DFT results

## CoCuF<sub>4</sub>(111) slab (Cmmm, no. 65), outermost layer 2 F, subsurface CuCo
r2SCAN+U results
tensile surface stress averaged over directions: 2.3 N/m

## PdCa<sub>2</sub>O<sub>4</sub>(120) slab (Pbam, no. 55), outermost layer a half-occupied layer of Pd, subsurface O
DFT (r2SCAN) results
tensile surface stress averaged over directions: 0.4 N/m